a Mg adatom on Ru(10-10) was studied in transition-state theory on r2SCAN+rVV10 with PBEsol's prefactor (remark: this method missed its lab check on barriers; the slab's magnetism may be an artefact; only a scale, as the barrier is under 3 kT), where its Γ_hop per path in the easiest direction at 400 °C equals 3.8e+11 s⁻¹.
a Zr adatom on Au(111) was studied in transition-state theory on PBEsol with r2SCAN+rVV10's prefactor (remark: the same calculation in r2SCAN+rVV10 missed its lab check on barriers; the adatom is metastable, as it's lower once it enters or rearranges the surface), where its Γ_hop per path in the easiest direction at 25 °C equals 1.5e+11 s⁻¹.